DFT results

Crystal  Theory  Interfacial distance [Å]
Ag(001) on ZrO2-ended BaZrO3(001)  r²SCAN+rVV10  2.58
Mo(110) on baddeleyite-structured HfO2(001)  r²SCAN+rVV10  1.51